Relaxed structures from a DFT study of the etch step (*O)3Si(CH3) + HF(g) + HF(g) → (*O)2SiF(CH3) + *OH + HF(g) (HF breaking the Si-O back bond, with a second HF as the proton's relay) on α-cristobalite SiO2(101) with 4.9 Si-CH3 per nm²

They can include metastable forms, forms that only their symmetry keeps from distorting, and reference structures, such as a clean host or a free molecule. Many lattices were held, and may come from another functional. Learned potentials proposed many of the starting structures, and made any amorphous part.

A slab (8 C, 1 F, 33 H, 56 O and 32 Si atoms), relaxed in r2SCAN+rVV10 with the first 40 atoms held:
130
Lattice="12.8567 0 0 -2.0524 12.6918 0 0 0 25" pbc="T T F"
H 7.08 2.814 6
H 3.353 5.987 6
H -0.375 9.16 6
H 8.755 12.333 6
H 1.73 0.184 6.474
H 10.859 3.357 6.474
H 7.132 6.53 6.474
H 3.405 9.703 6.474
O 5.86 1.102 7.332
O 2.133 4.275 7.332
O 11.262 7.448 7.332
O 7.535 10.621 7.332
Si 6.589 2.542 7.355
Si 2.862 5.715 7.355
Si -0.866 8.888 7.355
Si 8.264 12.061 7.355
Si 2.254 0.295 7.843
O 9.267 0.518 7.774
Si 11.383 3.467 7.843
O 5.539 3.691 7.774
Si 7.656 6.64 7.843
O 1.812 6.864 7.774
Si 3.929 9.813 7.843
O 10.941 10.037 7.774
O 0 2.816 7.898
O 9.129 5.989 7.898
O 5.402 9.162 7.898
O 1.675 12.335 7.898
Si 5.232 0.017 8.345
O 2.383 1.84 8.29
Si 1.505 3.19 8.345
O 11.512 5.013 8.29
Si 10.634 6.363 8.345
O 7.785 8.186 8.29
Si 6.907 9.536 8.345
O 4.058 11.358 8.29
O 7.806 2.577 8.414
O 4.078 5.75 8.414
O 0.351 8.923 8.414
O 9.481 12.096 8.414
Si 9.101 1.718 8.845
Si 5.376 4.895 8.843
Si 1.649 8.067 8.842
Si 10.779 11.24 8.842
O 10.408 2.667 8.869
O 6.682 5.846 8.865
O 2.954 9.022 8.865
O -0.771 12.192 8.865
O 1.537 3.822 9.834
O 10.67 6.993 9.835
O 7.003 10.133 9.836
O 5.29 0.606 9.855
O 8.861 1.107 10.329
O 5.159 4.309 10.325
O 1.437 7.481 10.326
O 10.568 10.66 10.328
H 5.45 11.904 10.899
Si 0.958 3.623 11.326
Si 10.088 6.815 11.329
Si 6.385 9.957 11.318
Si 4.716 0.492 11.364
O 0.165 2.22 11.381
O 9.257 5.434 11.391
O 5.597 8.558 11.454
O 5.323 11.172 11.517
O 1.942 11.758 11.542
O 3.651 1.676 11.641
O -0.048 4.833 11.689
O 9.107 8.047 11.685
Si 9.515 1.374 11.793
Si 5.775 4.505 11.806
Si 2.058 7.682 11.803
Si -1.658 10.879 11.8
O 10.955 0.654 11.857
O 7.231 3.806 11.873
O 3.515 6.988 11.879
O -0.19 10.209 11.86
O 9.7 2.954 12.087
O 5.946 6.066 12.2
O 2.225 9.244 12.19
O -1.506 12.445 12.179
Si 8.728 4.237 12.347
O 5.921 0.704 12.415
Si 12.45 1.059 12.358
O 2.15 3.658 12.422
O 11.287 6.821 12.42
Si 5.006 7.381 12.399
O 7.565 10.03 12.427
Si 1.298 10.559 12.421
Si 3.481 2.804 12.81
O 4.764 3.799 12.845
Si -0.234 5.982 12.827
O 1.049 6.98 12.85
Si 8.905 9.19 12.827
O 8.548 0.727 12.904
O 10.197 10.178 12.857
Si 7.073 0.522 13.529
H 4.365 10.899 13.955
C 12.394 1.584 14.125
C 8.703 4.706 14.129
C 4.947 7.886 14.172
C 1.192 10.971 14.214
H 11.531 2.234 14.294
H 7.823 5.325 14.33
H 4.088 8.54 14.347
H 0.432 2.13 14.435
H 9.585 5.272 14.436
H 0.386 11.69 14.391
H 2.559 1.268 14.501
F 6.869 1.751 14.536
C 3.307 2.063 14.485
C -0.396 5.28 14.519
H 7.967 7.685 14.534
H 5.842 8.427 14.485
C 8.734 8.461 14.507
C 4.907 11.664 14.513
H 11.671 4.53 14.582
H 2.116 11.395 14.611
H 5.912 11.278 14.705
H 12.285 0.71 14.774
H 4.263 1.648 14.816
H 8.621 3.811 14.752
H 0.544 4.804 14.811
H 4.836 7.007 14.815
H 9.682 8.006 14.81
H 0.96 10.067 14.786
H 3.01 2.824 15.213
H -0.614 6.067 15.247
H 8.475 9.225 15.246
H 4.412 11.826 15.473

A slab (8 C, 1 F, 33 H, 56 O and 32 Si atoms), relaxed in r2SCAN+rVV10 with the first 40 atoms held:
130
Lattice="12.8567 0 0 -2.0524 12.6918 0 0 0 25" pbc="T T F"
H 7.08 2.814 6
H 3.353 5.987 6
H -0.375 9.16 6
H 8.755 12.333 6
H 1.73 0.184 6.474
H 10.859 3.357 6.474
H 7.132 6.53 6.474
H 3.405 9.703 6.474
O 5.86 1.102 7.332
O 2.133 4.275 7.332
O 11.262 7.448 7.332
O 7.535 10.621 7.332
Si 6.589 2.542 7.355
Si 2.862 5.715 7.355
Si -0.866 8.888 7.355
Si 8.264 12.061 7.355
Si 2.254 0.295 7.843
O 9.267 0.518 7.774
Si 11.383 3.467 7.843
O 5.539 3.691 7.774
Si 7.656 6.64 7.843
O 1.812 6.864 7.774
Si 3.929 9.813 7.843
O 10.941 10.037 7.774
O 0 2.816 7.898
O 9.129 5.989 7.898
O 5.402 9.162 7.898
O 1.675 12.335 7.898
Si 5.232 0.017 8.345
O 2.383 1.84 8.29
Si 1.505 3.19 8.345
O 11.512 5.013 8.29
Si 10.634 6.363 8.345
O 7.785 8.186 8.29
Si 6.907 9.536 8.345
O 4.058 11.358 8.29
O 7.806 2.577 8.414
O 4.078 5.75 8.414
O 0.351 8.923 8.414
O 9.481 12.096 8.414
Si 9.102 1.718 8.845
Si 5.377 4.893 8.844
Si 1.648 8.066 8.843
Si 10.779 11.241 8.839
O 10.408 2.671 8.865
O 6.682 5.845 8.866
O 2.955 9.025 8.875
O -0.77 12.191 8.867
O 1.545 3.812 9.839
O 10.674 6.982 9.841
O 6.946 10.142 9.842
O 5.273 0.621 9.852
O 8.878 1.116 10.321
O 5.163 4.29 10.321
O 1.437 7.469 10.324
O 10.572 10.643 10.319
O 0.207 2.125 11.333
Si 0.978 3.542 11.325
Si 10.111 6.737 11.334
O 5.757 8.296 11.286
Si 6.385 9.791 11.316
Si 4.742 0.393 11.359
O 9.314 5.334 11.36
H 4.34 10.663 11.388
O 2.073 11.589 11.435
O 3.601 1.476 11.729
O -0.048 4.719 11.735
O 9.104 7.935 11.733
O 10.979 0.585 11.829
Si 9.532 1.301 11.784
O 7.266 3.719 11.83
Si 5.793 4.382 11.806
O 3.545 6.928 11.826
Si 2.079 7.603 11.799
O -0.166 10.162 11.818
Si -1.644 10.823 11.788
O 5.215 10.832 11.76
O 9.723 2.87 12.152
O 2.234 9.156 12.24
O -1.492 12.377 12.212
Si 12.465 1 12.338
Si 8.751 4.164 12.336
O 5.928 5.912 12.311
Si 5.051 7.277 12.34
O 5.931 0.555 12.431
O 2.178 3.554 12.414
O 11.321 6.748 12.414
O 7.57 9.934 12.409
Si 1.322 10.497 12.383
Si 3.479 2.672 12.837
O 4.805 3.599 12.806
Si -0.216 5.897 12.843
O 1.091 6.864 12.837
Si 8.918 9.116 12.836
O 10.22 10.091 12.831
O 8.578 0.605 12.874
Si 7.113 0.472 13.528
C 4.978 7.972 14.045
C 12.398 1.579 14.087
C 8.693 4.702 14.098
H 4.284 8.817 14.07
C 1.202 11.046 14.141
H 11.546 2.253 14.218
H 7.822 5.344 14.255
H 5.761 10.99 14.348
H 0.279 11.613 14.29
F 6.904 1.786 14.426
H 0.442 2.119 14.388
H 9.581 5.263 14.396
H 5.947 8.33 14.398
H 2.034 11.686 14.444
C 8.765 8.453 14.546
H 2.528 1.273 14.641
C 3.303 2.036 14.554
H 11.665 4.512 14.639
C -0.385 5.242 14.554
H 8.015 7.664 14.617
H 4.616 7.215 14.747
H 4.058 11.234 14.728
C 5.029 11.729 14.679
H 12.262 0.732 14.766
H 8.586 3.835 14.755
H 1.176 10.182 14.81
H 4.252 1.606 14.887
H 0.546 4.753 14.855
H 9.724 8.031 14.861
H 3.059 2.854 15.238
H -0.582 6.053 15.261
H 8.497 9.246 15.251
H 5.292 12.057 15.688

A slab (8 C, 1 F, 33 H, 56 O and 32 Si atoms), relaxed in r2SCAN+rVV10 with the first 40 atoms held:
130
Lattice="12.8567 0 0 -2.0524 12.6918 0 0 0 25" pbc="T T F"
H 7.08 2.814 6
H 3.353 5.987 6
H -0.375 9.16 6
H 8.755 12.333 6
H 1.73 0.184 6.474
H 10.859 3.357 6.474
H 7.132 6.53 6.474
H 3.405 9.703 6.474
O 5.86 1.102 7.332
O 2.133 4.275 7.332
O 11.262 7.448 7.332
O 7.535 10.621 7.332
Si 6.589 2.542 7.355
Si 2.862 5.715 7.355
Si -0.866 8.888 7.355
Si 8.264 12.061 7.355
Si 2.254 0.295 7.843
O 9.267 0.518 7.774
Si 11.383 3.467 7.843
O 5.539 3.691 7.774
Si 7.656 6.64 7.843
O 1.812 6.864 7.774
Si 3.929 9.813 7.843
O 10.941 10.037 7.774
O 0 2.816 7.898
O 9.129 5.989 7.898
O 5.402 9.162 7.898
O 1.675 12.335 7.898
Si 5.232 0.017 8.345
O 2.383 1.84 8.29
Si 1.505 3.19 8.345
O 11.512 5.013 8.29
Si 10.634 6.363 8.345
O 7.785 8.186 8.29
Si 6.907 9.536 8.345
O 4.058 11.358 8.29
O 7.806 2.577 8.414
O 4.078 5.75 8.414
O 0.351 8.923 8.414
O 9.481 12.096 8.414
Si 9.107 1.721 8.841
Si 5.374 4.891 8.834
Si 1.647 8.065 8.844
Si 10.771 11.238 8.837
O 10.386 2.703 8.85
O 6.677 5.848 8.863
O 2.953 9.021 8.867
O -0.775 12.187 8.87
O 1.572 3.849 9.819
O 10.687 6.976 9.843
O 5.301 0.611 9.852
O 6.941 10.14 9.859
O 9.025 1.111 10.338
O 5.176 4.256 10.302
O 1.449 7.469 10.331
O 10.488 10.616 10.295
O 11.597 1.298 11.137
Si 4.695 0.394 11.33
O 1.758 11.736 11.322
Si 1.377 3.654 11.405
O 9.739 5.107 11.414
Si 10.294 6.619 11.368
Si 6.498 9.919 11.397
O 7.468 3.844 11.542
O 5.587 8.597 11.495
Si 10.042 1.277 11.591
O 3.868 1.704 11.743
O 1.084 2.105 11.721
Si 5.999 4.483 11.673
O -0.205 10.04 11.671
Si -1.665 10.733 11.738
O 3.602 6.998 11.782
Si 2.142 7.676 11.777
O 0.201 4.643 11.909
O 9.184 7.673 11.888
O 5.622 11.189 11.897
O 6.097 6.067 11.981
Si -0.059 1.086 12.226
O 2.249 9.257 12.15
O -1.491 12.278 12.166
O 2.712 4 12.255
Si 8.881 4.061 12.312
Si 5.098 7.301 12.328
Si 1.222 10.525 12.266
O 9.662 2.645 12.377
O 11.557 6.752 12.365
O 7.725 9.763 12.426
O 5.83 0.233 12.479
O 10.052 0.01 12.593
Si 3.805 2.926 12.815
O 10.316 9.931 12.823
O 5.222 3.723 12.875
Si -0.022 5.912 12.907
O 1.247 6.924 12.892
Si 9.034 8.939 12.9
Si 4.843 11.902 13.107
H 9.403 0.001 13.304
F 7.867 0.186 13.952
C 12.351 1.478 13.978
H 11.65 2.315 14.03
C 8.586 4.682 14.022
H 8.039 5.628 13.981
H 3.574 9.991 14.041
C 1.014 11.075 14.021
H 0.041 11.562 14.128
C 5.095 7.469 14.169
H 1.774 11.793 14.332
C 4.264 10.748 14.406
H 11.89 0.62 14.47
H 2.599 1.591 14.488
H 0.39 1.759 14.541
C 3.43 2.3 14.504
H 4.19 7.944 14.548
H 5.954 8.032 14.541
H 7.978 3.966 14.582
H 9.511 4.853 14.578
C -0.271 5.333 14.636
H 5.147 6.462 14.595
H 11.751 4.633 14.71
C 8.9 8.401 14.655
H 1.044 10.225 14.708
H 8.078 7.705 14.828
H 5.145 10.243 14.813
H 4.307 1.78 14.902
H 0.626 4.815 14.988
H 9.826 7.9 14.953
H 3.181 3.111 15.193
H 3.793 11.295 15.227
H -0.462 6.171 15.312
H 8.763 9.265 15.312
